At the PBEsol level, polar orthorhombic (Pca21) ZrO2 with Sr on 3.12% of the cation sites and Mo on 3.12% of the cation sites (stress-free, one quasi-random Zr30SrMoO64 cell, uniform polarization reversal with oxygen crossing the cation planes, through Pbcm) (remark: the same calculation in r2SCAN+rVV10 missed its lab check; real films switch at far lower fields) shows an intrinsic coercive field from the path's steepest slope (forward) of 14.4 MV/cm and an intrinsic coercive field from the path's steepest slope (backward) of 15.6 MV/cm. According to r2SCAN+rVV10, polar orthorhombic (Pca21) ZrO₂ with Ge on 3.12% of the cation sites and Ce on 3.12% of the cation sites (stress-free, one quasi-random Zr30GeCeO64 cell, uniform polarization reversal through the tetragonal structure) (remark: this method missed its lab check; real films switch at far lower fields) has an intrinsic coercive field from the path's steepest slope (forward) of 7.2 MV/cm and an intrinsic coercive field from the path's steepest slope (backward) of 7.6 MV/cm. According to LDA, polar Pca2₁ HfO₂ containing Sc on 6.25% of cation sites together with compensating O-site vacancies on 1.56% of O sites ((111) film at +3% biaxial strain, one quasi-random Hf30Sc2O63 cell, uniform polarization reversal through the tetragonal structure) (remark: the same calculation in r2SCAN+rVV10 missed its lab check; the tetragonal structure is distorted; real films switch at far lower fields) has an intrinsic coercive field from the path's steepest slope (forward) of 16.4 MV/cm and an intrinsic coercive field from the path's steepest slope (backward) of 18.0 MV/cm. According to r2SCAN, polar Pca2₁ ZrO₂ containing Ca on 6.25% of cation sites together with compensating O-site vacancies on 3.12% of O sites ((111) film at 0% biaxial strain, one quasi-random Zr30Ca2O62 cell, uniform polarization reversal with oxygen crossing the cation planes, through Pbcm) (remark: the same calculation in r2SCAN+rVV10 missed its lab check; the polar phase is strongly distorted; real films switch at far lower fields) has an intrinsic coercive field from the path's steepest slope (forward) of 15.2 MV/cm and an intrinsic coercive field from the path's steepest slope (backward) of 19.1 MV/cm. According to r2SCAN, wurtzite AlN co-doped with Zn (16.7% of cation sites) and Zr (16.7% of cation sites) ((0001) film at -1% biaxial strain, one quasi-random Al32Zn8Zr8N48 cell, uniform polarization reversal through the layered hexagonal structure) (remark: the same calculation in r2SCAN+rVV10 missed its lab check; real films switch at far lower fields) has an intrinsic coercive field from the path's steepest slope (forward) of 31.9 MV/cm and an intrinsic coercive field from the path's steepest slope (backward) of 32.0 MV/cm. At the r2SCAN+rVV10 level, polar Pca2₁ ZrO₂ containing In on 6.25% of cation sites together with compensating O-site vacancies on 1.56% of O sites ((111) film at +2% biaxial strain, one quasi-random Zr30In2O63 cell, uniform polarization reversal with the polar and spacer layers swapping roles) (remark: this method missed its lab check; real films switch at far lower fields) shows an intrinsic coercive field from the path's steepest slope (forward) of 6.0 MV/cm and an intrinsic coercive field from the path's steepest slope (backward) of 6.3 MV/cm. At the r2SCAN+rVV10 level, polar Pca2₁ Hf₀.₅Zr₀.₅O₂ containing Mg on 3.12% of cation sites together with compensating O-site vacancies on 1.56% of O sites ((001) film at +3% biaxial strain, one quasi-random Zr16Hf15MgO63 cell, uniform polarization reversal with oxygen crossing the cation planes, through Pbcm) (remark: this method missed its lab check; real films switch at far lower fields) shows an intrinsic coercive field from the path's steepest slope (forward) of 15.0 MV/cm and an intrinsic coercive field from the path's steepest slope (backward) of 14.9 MV/cm.